Calculated properties

formula & symmetry & case & method & result \\
\hline
tetragonal thallium strontium fluoride Tl₂SrF₄ & I4/mmm, no. 139 & - & a learned potential, harmonic, on a structure that the potential relaxed and DFT didn't & wavenumber of the lowest-lying q = 0 optical phonon computed with an ML potential (negative for an unstable mode) 46 cm^-1; highest Γ-point phonon frequency without LO-TO splitting (machine-learning potential) 351 cm^-1; phonon ω_min over cell-doubling q (ML potential, < 0 if imaginary) 22 cm^-1; largest imaginary phonon frequency from a machine-learning potential (given as negative, 0 if none) 0 cm^-1; maximum phonon frequency (machine-learning potential) 362 cm^-1; average phonon frequency from a machine-learning interatomic potential 168 cm^-1 \\
tetragonal TiSiTe & P4/nmm, no. 129 & - & a learned potential, harmonic, on a structure that the potential relaxed and DFT didn't & wavenumber of the lowest-lying q = 0 optical phonon computed with an ML potential (negative for an unstable mode) 80 cm^-1; highest Γ-point phonon frequency without LO-TO splitting (machine-learning potential) 359 cm^-1; phonon ω_min over cell-doubling q (ML potential, < 0 if imaginary) 31 cm^-1; largest imaginary phonon frequency from a machine-learning potential (given as negative, 0 if none) 0 cm^-1; maximum phonon frequency (machine-learning potential) 401 cm^-1; average phonon frequency from a machine-learning interatomic potential 215 cm^-1 \\
hexagonal Y-Cu-Zn compound YCu₃Zn₂ & P6/mmm, no. 191 & element: Y & PET-MAD, harmonic, on a structure that the potential relaxed and DFT didn't & wavenumber of the lowest-lying q = 0 optical phonon computed with an ML potential (negative for an unstable mode) 44 cm^-1; highest Γ-point phonon frequency without LO-TO splitting (machine-learning potential) 253 cm^-1; phonon ω_min over cell-doubling q (ML potential, < 0 if imaginary) 44 cm^-1; largest imaginary phonon frequency from a machine-learning potential (given as negative, 0 if none) 0 cm^-1; maximum phonon frequency (machine-learning potential) 278 cm^-1; average phonon frequency from a machine-learning interatomic potential 146 cm^-1 \\
Li2CaSnS4 & Pmn21 & - & a learned potential, harmonic, on a structure that the potential relaxed and DFT didn't & wavenumber of the lowest-lying q = 0 optical phonon computed with an ML potential (negative for an unstable mode) 54 cm^-1; highest Γ-point phonon frequency without LO-TO splitting (machine-learning potential) 418 cm^-1; phonon ω_min over cell-doubling q (ML potential, < 0 if imaginary) -20 cm^-1; largest imaginary phonon frequency from a machine-learning potential (given as negative, 0 if none) -23 cm^-1; maximum phonon frequency (machine-learning potential) 453 cm^-1 \\
tetragonal Na-Sn compound NaSn & I4₁/acd, no. 142 & element: Na & a learned potential, harmonic, on a structure that the potential relaxed and DFT didn't & wavenumber of the lowest-lying q = 0 optical phonon computed with an ML potential (negative for an unstable mode) 26 cm^-1; highest Γ-point phonon frequency without LO-TO splitting (machine-learning potential) 186 cm^-1; phonon ω_min over cell-doubling q (ML potential, < 0 if imaginary) 17 cm^-1; largest imaginary phonon frequency from a machine-learning potential (given as negative, 0 if none) 0 cm^-1; maximum phonon frequency (machine-learning potential) 186 cm^-1; average phonon frequency from a machine-learning interatomic potential 105 cm^-1 \\
hexagonal technetium antimonide TcSb & P6₃/mmc, no. 194 & element: Sb & PET-MAD, harmonic (on a structure that the potential relaxed and DFT didn't) & wavenumber of the lowest-lying q = 0 optical phonon computed with an ML potential (negative for an unstable mode) 91 cm^-1; highest Γ-point phonon frequency without LO-TO splitting (machine-learning potential) 209 cm^-1; phonon ω_min over cell-doubling q (ML potential, < 0 if imaginary) -31 cm^-1; largest imaginary phonon frequency from a machine-learning potential (given as negative, 0 if none) -31 cm^-1; maximum phonon frequency (machine-learning potential) 231 cm^-1 \\
Lu6Be5F28 & I-4m2 & - & a learned potential, harmonic, on a structure that the potential relaxed and DFT didn't & wavenumber of the lowest-lying q = 0 optical phonon computed with an ML potential (negative for an unstable mode) -27 cm^-1; highest Γ-point phonon frequency without LO-TO splitting (machine-learning potential) 892 cm^-1; phonon ω_min over cell-doubling q (ML potential, < 0 if imaginary) 10 cm^-1; largest imaginary phonon frequency from a machine-learning potential (given as negative, 0 if none) -27 cm^-1; maximum phonon frequency (machine-learning potential) 944 cm^-1 \\
tetragonal zirconium gold hydride Zr₃AuH₂ & P4₂/mmc, no. 131 & element: H & PET-MAD, harmonic (on a structure that the potential relaxed and DFT didn't) & wavenumber of the lowest-lying q = 0 optical phonon computed with an ML potential (negative for an unstable mode) 67 cm^-1; highest Γ-point phonon frequency without LO-TO splitting (machine-learning potential) 1392 cm^-1; phonon ω_min over cell-doubling q (ML potential, < 0 if imaginary) 41 cm^-1; largest imaginary phonon frequency from a machine-learning potential (given as negative, 0 if none) 0 cm^-1; maximum phonon frequency (machine-learning potential) 1404 cm^-1; average phonon frequency from a machine-learning interatomic potential 461 cm^-1 \\
orthorhombic lithium calcium iridium nitride Li₃Ca₄IrN₄ & Pmmm, no. 47 & - & a learned potential, harmonic, on a structure that the potential relaxed and DFT didn't & wavenumber of the lowest-lying q = 0 optical phonon computed with an ML potential (negative for an unstable mode) 62 cm^-1; highest Γ-point phonon frequency without LO-TO splitting (machine-learning potential) 940 cm^-1; phonon ω_min over cell-doubling q (ML potential, < 0 if imaginary) 30 cm^-1; largest imaginary phonon frequency from a machine-learning potential (given as negative, 0 if none) 0 cm^-1; average phonon frequency from a machine-learning interatomic potential 325 cm^-1; upper-to-lower edge frequency ratio of the lowest phonon band gap (machine-learning potential, 1 if no gap) 1.08 \\
orthorhombic potassium sodium selenide KNaSe & Pnma, no. 62 & element: K & a learned potential, harmonic, on a structure that the potential relaxed and DFT didn't & wavenumber of the lowest-lying q = 0 optical phonon computed with an ML potential (negative for an unstable mode) 63 cm^-1; highest Γ-point phonon frequency without LO-TO splitting (machine-learning potential) 199 cm^-1; phonon ω_min over cell-doubling q (ML potential, < 0 if imaginary) 41 cm^-1; largest imaginary phonon frequency from a machine-learning potential (given as negative, 0 if none) 0 cm^-1; maximum phonon frequency (machine-learning potential) 216 cm^-1; average phonon frequency from a machine-learning interatomic potential 127 cm^-1 \\
Li3Cu2Be & P4/mmm & element: Li & a learned potential, harmonic, on a structure that the potential relaxed and DFT didn't & wavenumber of the lowest-lying q = 0 optical phonon computed with an ML potential (negative for an unstable mode) 92 cm^-1; highest Γ-point phonon frequency without LO-TO splitting (machine-learning potential) 437 cm^-1; phonon ω_min over cell-doubling q (ML potential, < 0 if imaginary) -61 cm^-1; largest imaginary phonon frequency from a machine-learning potential (given as negative, 0 if none) -61 cm^-1; maximum phonon frequency (machine-learning potential) 450 cm^-1 \\
NaSbF6 & P312 & - & a learned potential, harmonic, on a structure that the potential relaxed and DFT didn't & wavenumber of the lowest-lying q = 0 optical phonon computed with an ML potential (negative for an unstable mode) 80 cm^-1; highest Γ-point phonon frequency without LO-TO splitting (machine-learning potential) 677 cm^-1; phonon ω_min over cell-doubling q (ML potential, < 0 if imaginary) 34 cm^-1; largest imaginary phonon frequency from a machine-learning potential (given as negative, 0 if none) 0 cm^-1; maximum phonon frequency (machine-learning potential) 723 cm^-1; average phonon frequency from a machine-learning interatomic potential 302 cm^-1 \\
cubic nickel antimonide NiSb₂ & Pa3̄, no. 205 & - & a learned potential, harmonic, on a structure that the potential relaxed and DFT didn't & wavenumber of the lowest-lying q = 0 optical phonon computed with an ML potential (negative for an unstable mode) 71 cm^-1; highest Γ-point phonon frequency without LO-TO splitting (machine-learning potential) 242 cm^-1; phonon ω_min over cell-doubling q (ML potential, < 0 if imaginary) 52 cm^-1; largest imaginary phonon frequency from a machine-learning potential (given as negative, 0 if none) 0 cm^-1; maximum phonon frequency (machine-learning potential) 242 cm^-1; average phonon frequency from a machine-learning interatomic potential 155 cm^-1 \\
TiCrH3 & P4/nmm & element: H & a learned potential, harmonic, on a structure that the potential relaxed and DFT didn't & wavenumber of the lowest-lying q = 0 optical phonon computed with an ML potential (negative for an unstable mode) 155 cm^-1; highest Γ-point phonon frequency without LO-TO splitting (machine-learning potential) 1422 cm^-1; phonon ω_min over cell-doubling q (ML potential, < 0 if imaginary) 75 cm^-1; largest imaginary phonon frequency from a machine-learning potential (given as negative, 0 if none) 0 cm^-1; maximum phonon frequency (machine-learning potential) 1443 cm^-1; average phonon frequency from a machine-learning interatomic potential 873 cm^-1 \\
LiAuTe & F-43m & element: Te & a learned potential, harmonic, on a structure that the potential relaxed and DFT didn't & wavenumber of the lowest-lying q = 0 optical phonon computed with an ML potential (negative for an unstable mode) 101 cm^-1; highest Γ-point phonon frequency without LO-TO splitting (machine-learning potential) 237 cm^-1; phonon ω_min over cell-doubling q (ML potential, < 0 if imaginary) 26 cm^-1; largest imaginary phonon frequency from a machine-learning potential (given as negative, 0 if none) 0 cm^-1; maximum phonon frequency (machine-learning potential) 295 cm^-1; average phonon frequency from a machine-learning interatomic potential 143 cm^-1 \\
orthorhombic IrSbS & Pmn2₁, no. 31 & element: Sb & a learned potential, harmonic, on a structure that the potential relaxed and DFT didn't & wavenumber of the lowest-lying q = 0 optical phonon computed with an ML potential (negative for an unstable mode) 99 cm^-1; highest Γ-point phonon frequency without LO-TO splitting (machine-learning potential) 361 cm^-1; phonon ω_min over cell-doubling q (ML potential, < 0 if imaginary) 67 cm^-1; largest imaginary phonon frequency from a machine-learning potential (given as negative, 0 if none) 0 cm^-1; maximum phonon frequency (machine-learning potential) 362 cm^-1; average phonon frequency from a machine-learning interatomic potential 218 cm^-1 \\
orthorhombic indium antimonide In₅Sb & Cmmm, no. 65 & - & a learned potential, harmonic, on a structure that the potential relaxed and DFT didn't & wavenumber of the lowest-lying q = 0 optical phonon computed with an ML potential (negative for an unstable mode) 14 cm^-1; highest Γ-point phonon frequency without LO-TO splitting (machine-learning potential) 108 cm^-1; phonon ω_min over cell-doubling q (ML potential, < 0 if imaginary) -25 cm^-1; largest imaginary phonon frequency from a machine-learning potential (given as negative, 0 if none) -25 cm^-1; maximum phonon frequency (machine-learning potential) 115 cm^-1 \\
orthorhombic rubidium bismuth fluoride RbBiF₆ & Pmn2₁, no. 31 & - & a learned potential, harmonic, on a structure that the potential relaxed and DFT didn't & wavenumber of the lowest-lying q = 0 optical phonon computed with an ML potential (negative for an unstable mode) -8 cm^-1; highest Γ-point phonon frequency without LO-TO splitting (machine-learning potential) 612 cm^-1; phonon ω_min over cell-doubling q (ML potential, < 0 if imaginary) -28 cm^-1; largest imaginary phonon frequency from a machine-learning potential (given as negative, 0 if none) -28 cm^-1; maximum phonon frequency (machine-learning potential) 633 cm^-1 \\
Sc2Zr5Ir3 & P4/mbm & element: Sc & a learned potential, harmonic, on a structure that the potential relaxed and DFT didn't & wavenumber of the lowest-lying q = 0 optical phonon computed with an ML potential (negative for an unstable mode) 35 cm^-1; highest Γ-point phonon frequency without LO-TO splitting (machine-learning potential) 237 cm^-1; phonon ω_min over cell-doubling q (ML potential, < 0 if imaginary) 25 cm^-1; largest imaginary phonon frequency from a machine-learning potential (given as negative, 0 if none) 0 cm^-1; maximum phonon frequency (machine-learning potential) 244 cm^-1; average phonon frequency from a machine-learning interatomic potential 143 cm^-1 \\
hexagonal Sr₂Pd₂GeP & P6̄m2, no. 187 & - & PET-MAD, harmonic (on a structure that the potential relaxed and DFT didn't) & wavenumber of the lowest-lying q = 0 optical phonon computed with an ML potential (negative for an unstable mode) 59 cm^-1; highest Γ-point phonon frequency without LO-TO splitting (machine-learning potential) 265 cm^-1; phonon ω_min over cell-doubling q (ML potential, < 0 if imaginary) 37 cm^-1; largest imaginary phonon frequency from a machine-learning potential (given as negative, 0 if none) 0 cm^-1; maximum phonon frequency (machine-learning potential) 283 cm^-1; average phonon frequency from a machine-learning interatomic potential 137 cm^-1 \\
L10 PtZn & P4/mmm, no. 123 & element: Zn & PET-OMAD, harmonic (on a structure that the potential relaxed and DFT didn't) & wavenumber of the lowest-lying q = 0 optical phonon computed with an ML potential (negative for an unstable mode) 157 cm^-1; highest Γ-point phonon frequency without LO-TO splitting (machine-learning potential) 201 cm^-1; phonon ω_min over cell-doubling q (ML potential, < 0 if imaginary) 52 cm^-1; largest imaginary phonon frequency from a machine-learning potential (given as negative, 0 if none) 0 cm^-1; maximum phonon frequency (machine-learning potential) 217 cm^-1; average phonon frequency from a machine-learning interatomic potential 137 cm^-1 \\
Na2LiPO4 & I-4 & - & PET-MAD, harmonic, on a structure that the potential relaxed and DFT didn't & wavenumber of the lowest-lying q = 0 optical phonon computed with an ML potential (negative for an unstable mode) 111 cm^-1; highest Γ-point phonon frequency without LO-TO splitting (machine-learning potential) 992 cm^-1; phonon ω_min over cell-doubling q (ML potential, < 0 if imaginary) -10 cm^-1; largest imaginary phonon frequency from a machine-learning potential (given as negative, 0 if none) -44 cm^-1; maximum phonon frequency (machine-learning potential) 1078 cm^-1 \\
Li2AuN3 & P-6m2 & - & PET-MAD, harmonic (on a structure that the potential relaxed and DFT didn't) & wavenumber of the lowest-lying q = 0 optical phonon computed with an ML potential (negative for an unstable mode) -13 cm^-1; highest Γ-point phonon frequency without LO-TO splitting (machine-learning potential) 1987 cm^-1; phonon ω_min over cell-doubling q (ML potential, < 0 if imaginary) -16 cm^-1; largest imaginary phonon frequency from a machine-learning potential (given as negative, 0 if none) -16 cm^-1; maximum phonon frequency (machine-learning potential) 1987 cm^-1 \\
LaZnSbO & P4/nmm & element: Sb & a learned potential, harmonic, on a structure that the potential relaxed and DFT didn't & wavenumber of the lowest-lying q = 0 optical phonon computed with an ML potential (negative for an unstable mode) 63 cm^-1; highest Γ-point phonon frequency without LO-TO splitting (machine-learning potential) 409 cm^-1; phonon ω_min over cell-doubling q (ML potential, < 0 if imaginary) 27 cm^-1; largest imaginary phonon frequency from a machine-learning potential (given as negative, 0 if none) 0 cm^-1; maximum phonon frequency (machine-learning potential) 497 cm^-1; average phonon frequency from a machine-learning interatomic potential 183 cm^-1 \\